Computed values

Task: estimate the HSE06 on r2SCAN geometries result for an O atom (bonded to 2 In and 2 Zn; 2.48 Å from the defect) at interstitial H (charge -1; as H on metal; nearest metals Zn at 1.8 Å, In at 1.9 Å, Zn at 2.8 Å, Ga at 3.0 Å and Zn at 3.2 Å) in amorphous In-Ga-Zn-O (In:Ga:Zn = 1:2:1) (remark: such values missed their lab check; a learned potential made the glass; usually not the lowest form at this charge; includes a lasting rearrangement of the glass).
Answer: ¹⁷O quadrupole coupling C_Q (eQV_zz/h) -2.01 MHz